{"compound": "Y6Pt2Se3S", "space_group": "C2/m", "method": "r²SCAN", "field gradient Vzz (S) [×10²¹ V/m²]": 1.98, "field gradient's asymmetry (S)": 0.01, "quadrupole coupling size (S) [MHz]": 3.32, "highest NQR line (S) [MHz]": 1.66}
{"compound": "Ba4PuNb3O12", "space_group": "Im-3m", "method": "r2SCAN+U", "field gradient Vzz (Ba) [×10²¹ V/m²]": 4.50, "field gradient's asymmetry (Ba)": 0.07, "quadrupole coupling size (Ba) [MHz]": 25.7, "highest NQR line (Ba) [MHz]": 12.9, "field gradient Vzz (Nb) [×10²¹ V/m²]": -14.8, "field gradient's asymmetry (Nb)": 0.01}